Q: What does r²SCAN give for η-carbide W4Co2C?
A: The log moment slope with log volume is 1.86 and the hydrostatic bulk modulus is 325 GPa.

Task: estimate the r²SCAN result for Ca3CoC4 [C2/m].
Answer: log moment slope with log volume 1.28 and hydrostatic bulk modulus 70.9 GPa

Q: What does r²SCAN give for MnV2Te4 [C2/m]?
A: The log moment slope with log volume is 0.28 and the hydrostatic bulk modulus is 52.4 GPa.

Task: estimate the r²SCAN result for V3Ni2Rh3 [Pmmm].
Answer: log moment slope with log volume 16.4 and hydrostatic bulk modulus 237 GPa

Q: What does r²SCAN give for FeNi9Pt2 [P4/mmm]?
A: The log moment slope with log volume is 0.58 and the hydrostatic bulk modulus is 221 GPa.

Q: What does r²SCAN give for Y3FeSi3 [C2/m]?
A: The log moment slope with log volume is 0.91 and the hydrostatic bulk modulus is 91.8 GPa.

Task: estimate the r²SCAN+U result for K3Mn2O8 [R-3m].
Answer: log moment slope with log volume 0.11 and hydrostatic bulk modulus 32.2 GPa

Q: What does r²SCAN give for Y5Ru [C2/m]?
A: The log moment slope with log volume is 0.50 and the hydrostatic bulk modulus is 47.2 GPa.

Q: What does r²SCAN give for Mo2CrGa [Ama2]?
A: The log moment slope with log volume is 4.62 and the hydrostatic bulk modulus is 188 GPa.

Task: estimate the r²SCAN result for Ba4YPt3O12 [C2/m].
Answer: log moment slope with log volume 0.35 and hydrostatic bulk modulus 108 GPa

Q: What does r²SCAN give for NiIr6Ga5 [Immm]?
A: The log moment slope with log volume is 1.23 and the hydrostatic bulk modulus is 249 GPa.

Q: What does r²SCAN give for Mn2ZnC [R-3m]?
A: The log moment slope with log volume is 0.89 and the hydrostatic bulk modulus is 129 GPa.

Q: What does r²SCAN give for VCoAl [Cmcm]?
A: The log moment slope with log volume is 8.19 and the hydrostatic bulk modulus is 174 GPa.

Q: What does r²SCAN give for V6FeRu [Cmmm]?
A: The log moment slope with log volume is 15.2 and the hydrostatic bulk modulus is 171 GPa.

Task: estimate the r²SCAN result for V3W3Al2 [Pmm2].
Answer: log moment slope with log volume 4.91 and hydrostatic bulk modulus 218 GPa

Task: estimate the r²SCAN result for CoPt [Pmma].
Answer: log moment slope with log volume 0.24 and hydrostatic bulk modulus 228 GPa